[r2SCAN] amorphous InGaZnO4 of low density (5.53 g/cm³), O atom (bonded to 2 Ga and 1 Zn; 2.76 Å from the defect) at interstitial H (charge -1; as a hydroxyl; nearest metals Ga at 2.3 Å, Ga at 2.4 Å, Ga at 3.0 Å, Ga at 3.0 Å and Ga at 3.1 Å) (remark: not checked against measurements; a learned potential made the glass; metals trap two of the electrons, and in HSE06 such forms are almost never as stable as charge +1; includes a lasting rearrangement of the glass; without the cell's charged background, about 0.2 eV higher per unit of positive charge; with the core hole its sign may differ): initial-state O 1s core-level shift (CLS) from the mean O binding energy in the defect-free film = -0.07 eV, initial-state O 1s core-level binding energy shift relative to the same atom in the defect-free structure = 0.29 eV
[r2SCAN] amorphous mixed oxide of indium, gallium and zinc in the atomic proportions 4:1:1, O atom (bonded to 4 In; 2.69 Å from the defect) at an O vacancy (charge +2; the missing O was bonded to 4 In; nearest metals In at 2.3 Å, In at 2.3 Å, In at 2.5 Å, In at 2.6 Å and Ga at 3.7 Å) (remark: not checked against measurements; a learned potential made the glass; without the cell's charged background, about 0.2 eV higher per unit of positive charge; with the core hole its sign may differ): initial-state O 1s core-level shift (CLS) from the mean O binding energy in the defect-free film = 0.13 eV, initial-state O 1s core-level binding energy shift relative to the same atom in the defect-free structure = 0.56 eV
[r2SCAN] amorphous Ga-Zn oxide (Ga:Zn = 5:1), O atom (bonded to 2 Ga and 1 Zn; 2.84 Å from the defect) at an O vacancy holding two H (charge 0; as two H on metals; the missing O was bonded to 3 Ga; nearest metals Ga at 1.6 Å, Ga at 2.0 Å, Ga at 2.1 Å, Ga at 3.5 Å and Ga at 3.5 Å) (remark: not checked against measurements; a learned potential made the glass; with the core hole its sign may differ): initial-state O 1s core-level shift (CLS) from the mean O binding energy in the defect-free film = -0.72 eV, initial-state O 1s core-level binding energy shift relative to the same atom in the defect-free structure = -0.03 eV
[r2SCAN] amorphous mixed oxide of indium, gallium and zinc in the atomic proportions 5:1:6, O atom (bonded to 3 In and 1 Ga; to 2 In and 1 Ga without the defect; 3.30 Å from the defect) at interstitial H (charge -1; as a hydroxyl; nearest metals In at 2.6 Å, In at 2.7 Å, In at 2.7 Å, Zn at 2.8 Å and Ga at 2.9 Å) (remark: not checked against measurements; a learned potential made the glass; metals trap two of the electrons, and in HSE06 such forms are almost never as stable as charge +1; includes a lasting rearrangement of the glass; without the cell's charged background, about 0.2 eV higher per unit of positive charge; with the core hole its sign may differ): initial-state O 1s core-level shift (CLS) from the mean O binding energy in the defect-free film = 0.46 eV, initial-state O 1s core-level binding energy shift relative to the same atom in the defect-free structure = 0.27 eV
[r2SCAN] amorphous Ga-Zn-O with Ga:Zn = 1:5, O atom (of a hydroxyl; neighbours Zn at 1.92 Å (which has 4 O), Zn at 2.07 Å (4 O), Zn at 2.09 Å (4 O); H at 0.997 Å; 1.0 Å from the defect) at interstitial H (charge +1; as a hydroxyl; nearest metals Zn at 2.3 Å, Zn at 2.4 Å, Zn at 2.5 Å, Zn at 2.7 Å and Zn at 3.0 Å) (remark: not checked against measurements; a learned potential made the glass; without the cell's charged background, about 0.2 eV higher per unit of positive charge; with the core hole its sign may differ): initial-state O 1s core-level shift (CLS) from the mean O binding energy in the defect-free film = 1.03 eV, initial-state O 1s core-level binding energy shift relative to the same atom in the defect-free structure = 1.33 eV
[r2SCAN] amorphous In-Ga-O with In:Ga = 1:5, O atom (bonded to 1 In and 2 Ga; 3.92 Å from the defect) at an O vacancy holding one H (charge +1; as H on metal; the missing O was bonded to 1 In and 3 Ga; nearest metals Ga at 2.0 Å, In at 2.3 Å, Ga at 2.4 Å, Ga at 2.9 Å and In at 3.6 Å) (remark: not checked against measurements; a learned potential made the glass; without the cell's charged background, about 0.2 eV higher per unit of positive charge; with the core hole its sign may differ): initial-state O 1s core-level shift (CLS) from the mean O binding energy in the defect-free film = -0.25 eV, initial-state O 1s core-level binding energy shift relative to the same atom in the defect-free structure = 0.06 eV
[r2SCAN] amorphous Ga2O3, O atom (bonded to 4 Ga; 2.38 Å from the defect) at an O vacancy holding two H (charge +2; as one H on metal and a hydroxyl; the missing O was bonded to 3 Ga; nearest metals Ga at 1.8 Å, Ga at 1.9 Å, Ga at 2.2 Å, Ga at 2.8 Å and Ga at 2.9 Å) (remark: not checked against measurements; a learned potential made the glass; without the cell's charged background, about 0.2 eV higher per unit of positive charge; with the core hole its sign may differ): initial-state O 1s core-level shift (CLS) from the mean O binding energy in the defect-free film = 0.24 eV, initial-state O 1s core-level binding energy shift relative to the same atom in the defect-free structure = 0.39 eV
[r2SCAN] amorphous mixed oxide of indium, gallium and zinc in the atomic proportions 5:1:3, O atom (bonded to 1 In, 1 Ga and 2 Zn; 2.86 Å from the defect) at an O vacancy (charge 0; the missing O was bonded to 2 In, 1 Ga and 1 Zn; nearest metals Ga at 1.8 Å, In at 2.1 Å, In at 2.1 Å, Zn at 2.5 Å and Ga at 3.5 Å) (remark: not checked against measurements; a learned potential made the glass; with the core hole its sign may differ): initial-state O 1s core-level shift (CLS) from the mean O binding energy in the defect-free film = 0.39 eV, initial-state O 1s core-level binding energy shift relative to the same atom in the defect-free structure = -0.05 eV
[r2SCAN] amorphous mixed oxide of indium, gallium and zinc in the atomic proportions 2:1:2, O atom (bonded to 1 In, 1 Ga and 1 Zn; 3.20 Å from the defect) at an O vacancy holding one H (charge +1; as H on metal; the missing O was bonded to 2 Ga and 1 Zn; nearest metals Ga at 1.8 Å, Zn at 2.1 Å, Ga at 2.3 Å, Zn at 2.9 Å and In at 3.2 Å) (remark: not checked against measurements; a learned potential made the glass; without the cell's charged background, about 0.2 eV higher per unit of positive charge; with the core hole its sign may differ): initial-state O 1s core-level shift (CLS) from the mean O binding energy in the defect-free film = -0.13 eV, initial-state O 1s core-level binding energy shift relative to the same atom in the defect-free structure = 0.05 eV
[r2SCAN] amorphous In-Ga-Zn oxide (In:Ga:Zn = 4:2:3), O atom (neighbours Ga at 1.88 Å (which has 4 O), In at 2.05 Å (5 O), In at 2.06 Å (5 O); 2.43 Å from the defect) at an O vacancy (charge 0; the missing O was bonded to 3 In and 1 Zn; nearest metals Zn at 1.8 Å, In at 2.1 Å, In at 2.6 Å, In at 2.7 Å and Ga at 3.1 Å) (remark: not checked against measurements; a learned potential made the glass; with the core hole its sign may differ): initial-state O 1s core-level shift (CLS) from the mean O binding energy in the defect-free film = 0.09 eV, initial-state O 1s core-level binding energy shift relative to the same atom in the defect-free structure = 0.54 eV
[r2SCAN] amorphous In-Ga-O with In:Ga = 1:1, O atom (bonded to 2 In and 1 Ga; 2.93 Å from the defect) at an O vacancy holding two H (charge 0; as two H on metals; the missing O was bonded to 1 In and 2 Ga; nearest metals Ga at 1.9 Å, Ga at 2.0 Å, In at 2.2 Å, In at 3.5 Å and Ga at 3.7 Å) (remark: not checked against measurements; a learned potential made the glass; with the core hole its sign may differ): initial-state O 1s core-level shift (CLS) from the mean O binding energy in the defect-free film = 0.06 eV, initial-state O 1s core-level binding energy shift relative to the same atom in the defect-free structure = 0.02 eV
[r2SCAN] amorphous mixed oxide of indium, gallium and zinc in the atomic proportions 2:1:1, O atom (bonded to 4 In; 2.96 Å from the defect) at interstitial H (charge -1; as a hydroxyl; nearest metals Ga at 2.4 Å, In at 2.7 Å, In at 2.7 Å, In at 2.8 Å and In at 2.8 Å) (remark: not checked against measurements; a learned potential made the glass; metals trap two of the electrons, and in HSE06 such forms are almost never as stable as charge +1; without the cell's charged background, about 0.2 eV higher per unit of positive charge; with the core hole its sign may differ): initial-state O 1s core-level shift (CLS) from the mean O binding energy in the defect-free film = -0.35 eV, initial-state O 1s core-level binding energy shift relative to the same atom in the defect-free structure = -0.29 eV
[r2SCAN] amorphous In-Ga-O with In:Ga = 3:1, O atom (bonded to 1 In and 2 Ga; 2.76 Å from the defect) at interstitial H (charge -1; as a hydroxyl; nearest metals Ga at 2.5 Å, Ga at 2.5 Å, In at 2.5 Å, In at 2.6 Å and In at 2.7 Å) (remark: not checked against measurements; a learned potential made the glass; metals trap two of the electrons, and in HSE06 such forms are almost never as stable as charge +1; without the cell's charged background, about 0.2 eV higher per unit of positive charge; with the core hole its sign may differ): initial-state O 1s core-level shift (CLS) from the mean O binding energy in the defect-free film = 0.24 eV, initial-state O 1s core-level binding energy shift relative to the same atom in the defect-free structure = 0.13 eV
[r2SCAN] amorphous mixed oxide of indium, gallium and zinc in the atomic proportions 1:1:4, O atom (bonded to 2 Ga and 1 Zn; 3.98 Å from the defect) at interstitial H (charge -1; as H on metal; nearest metals Zn at 1.7 Å, In at 1.9 Å, Zn at 2.5 Å, In at 2.9 Å and Zn at 3.2 Å) (remark: not checked against measurements; a learned potential made the glass; usually not the lowest form at this charge; without the cell's charged background, about 0.2 eV higher per unit of positive charge; with the core hole its sign may differ): initial-state O 1s core-level shift (CLS) from the mean O binding energy in the defect-free film = 0.01 eV, initial-state O 1s core-level binding energy shift relative to the same atom in the defect-free structure = 0.00 eV
[r2SCAN] amorphous mixed oxide of indium, gallium and zinc in the atomic proportions 1:1:2, O atom (bonded to 1 Ga and 2 Zn; 2.64 Å from the defect) at interstitial H (charge +1; as a hydroxyl; nearest metals Zn at 2.4 Å, Zn at 2.6 Å, Zn at 2.9 Å, In at 2.9 Å and In at 3.4 Å) (remark: not checked against measurements; a learned potential made the glass; without the cell's charged background, about 0.2 eV higher per unit of positive charge; with the core hole its sign may differ): initial-state O 1s core-level shift (CLS) from the mean O binding energy in the defect-free film = -0.12 eV, initial-state O 1s core-level binding energy shift relative to the same atom in the defect-free structure = 0.24 eV
[r2SCAN] amorphous mixed oxide of indium, gallium and zinc in the atomic proportions 1:4:1, O atom (bonded to 1 In and 2 Ga; 3.47 Å from the defect) at an O vacancy holding two H (charge +2; as one H on metal and a hydroxyl; the missing O was bonded to 1 In and 2 Ga; nearest metals Ga at 1.6 Å, Ga at 2.0 Å, In at 2.6 Å, Ga at 3.2 Å and Ga at 3.3 Å) (remark: not checked against measurements; a learned potential made the glass; without the cell's charged background, about 0.2 eV higher per unit of positive charge; with the core hole its sign may differ): initial-state O 1s core-level shift (CLS) from the mean O binding energy in the defect-free film = 0.19 eV, initial-state O 1s core-level binding energy shift relative to the same atom in the defect-free structure = 0.05 eV
[r2SCAN] amorphous In-Zn-O with In:Zn = 1:3, O atom (bonded to 3 Zn; 2.87 Å from the defect) at an O vacancy (charge +2; the missing O was bonded to 4 Zn; nearest metals Zn at 2.4 Å, Zn at 2.5 Å, Zn at 2.6 Å, Zn at 2.6 Å and Zn at 3.3 Å) (remark: not checked against measurements; a learned potential made the glass; includes a lasting rearrangement of the glass; without the cell's charged background, about 0.2 eV higher per unit of positive charge; with the core hole its sign may differ): initial-state O 1s core-level shift (CLS) from the mean O binding energy in the defect-free film = -0.86 eV, initial-state O 1s core-level binding energy shift relative to the same atom in the defect-free structure = -0.36 eV
[r2SCAN] amorphous In-Zn-O with In:Zn = 1:1, O atom (bonded to 3 In and 1 Zn; 3.31 Å from the defect) at an O vacancy (charge 0; the missing O was bonded to 1 In and 3 Zn; nearest metals Zn at 1.4 Å, Zn at 1.8 Å, Zn at 1.9 Å, In at 2.3 Å and Zn at 3.0 Å) (remark: not checked against measurements; a learned potential made the glass; with the core hole its sign may differ): initial-state O 1s core-level shift (CLS) from the mean O binding energy in the defect-free film = 0.18 eV, initial-state O 1s core-level binding energy shift relative to the same atom in the defect-free structure = 0.01 eV
[r2SCAN] amorphous mixed oxide of indium, gallium and zinc in the atomic proportions 1:3:2, O atom (bonded to 1 Ga and 2 Zn; 3.24 Å from the defect) at an O vacancy (charge 0; the missing O was bonded to 1 In, 1 Ga and 1 Zn; nearest metals Zn at 1.5 Å, Ga at 1.6 Å, In at 2.5 Å, Ga at 3.1 Å and Ga at 3.1 Å) (remark: not checked against measurements; a learned potential made the glass; with the core hole its sign may differ): initial-state O 1s core-level shift (CLS) from the mean O binding energy in the defect-free film = -0.17 eV, initial-state O 1s core-level binding energy shift relative to the same atom in the defect-free structure = 0.02 eV
[r2SCAN] amorphous In-Zn-O with In:Zn = 5:1, O atom (bonded to 3 In and 1 Zn; to 3 In without the defect; 2.46 Å from the defect) at interstitial H (charge -1; as H on metal; nearest metals In at 2.0 Å, In at 2.0 Å, In at 2.7 Å, In at 3.1 Å and In at 3.2 Å) (remark: not checked against measurements; a learned potential made the glass; usually not the lowest form at this charge; includes a lasting rearrangement of the glass; without the cell's charged background, about 0.2 eV higher per unit of positive charge; with the core hole its sign may differ): initial-state O 1s core-level shift (CLS) from the mean O binding energy in the defect-free film = 0.15 eV, initial-state O 1s core-level binding energy shift relative to the same atom in the defect-free structure = 0.18 eV
[r2SCAN] amorphous Ga-Zn oxide (Ga:Zn = 2:1), O atom (bonded to 3 Ga; 3.07 Å from the defect) at an O vacancy (charge 0; the missing O was bonded to 3 Ga; nearest metals Ga at 1.4 Å, Ga at 1.6 Å, Ga at 2.3 Å, Zn at 3.2 Å and Ga at 3.3 Å) (remark: not checked against measurements; a learned potential made the glass; with the core hole its sign may differ): initial-state O 1s core-level shift (CLS) from the mean O binding energy in the defect-free film = 0.24 eV, initial-state O 1s core-level binding energy shift relative to the same atom in the defect-free structure = -0.03 eV
[r2SCAN] amorphous mixed oxide of indium, gallium and zinc in the atomic proportions 3:1:2, O atom (bonded to 1 Ga and 3 Zn; 3.40 Å from the defect) at interstitial H (charge +1; as a hydroxyl; nearest metals Zn at 2.4 Å, In at 2.7 Å, In at 2.7 Å, In at 2.7 Å and Ga at 3.4 Å) (remark: not checked against measurements; a learned potential made the glass; without the cell's charged background, about 0.2 eV higher per unit of positive charge; with the core hole its sign may differ): initial-state O 1s core-level shift (CLS) from the mean O binding energy in the defect-free film = 0.56 eV, initial-state O 1s core-level binding energy shift relative to the same atom in the defect-free structure = 0.03 eV
[r2SCAN] amorphous mixed oxide of indium, gallium and zinc in the atomic proportions 1:3:6, O atom (bonded to 1 Ga and 3 Zn; 3.05 Å from the defect) at an O vacancy holding one H (charge +1; as H on metal; the missing O was bonded to 1 In and 2 Zn; nearest metals Zn at 1.9 Å, In at 2.1 Å, Zn at 2.4 Å, Zn at 3.0 Å and Zn at 3.0 Å) (remark: not checked against measurements; a learned potential made the glass; without the cell's charged background, about 0.2 eV higher per unit of positive charge; with the core hole its sign may differ): initial-state O 1s core-level shift (CLS) from the mean O binding energy in the defect-free film = 0.88 eV, initial-state O 1s core-level binding energy shift relative to the same atom in the defect-free structure = 0.39 eV
[r2SCAN] amorphous In-Ga-Zn oxide (In:Ga:Zn = 3:1:1), O atom (bonded to 2 In and 1 Zn; 3.55 Å from the defect) at interstitial H (charge -1; as H on metal; nearest metals In at 1.9 Å, In at 2.1 Å, In at 2.9 Å, In at 3.2 Å and In at 3.7 Å) (remark: not checked against measurements; a learned potential made the glass; usually not the lowest form at this charge; includes a lasting rearrangement of the glass; without the cell's charged background, about 0.2 eV higher per unit of positive charge; with the core hole its sign may differ): initial-state O 1s core-level shift (CLS) from the mean O binding energy in the defect-free film = -0.16 eV, initial-state O 1s core-level binding energy shift relative to the same atom in the defect-free structure = -0.04 eV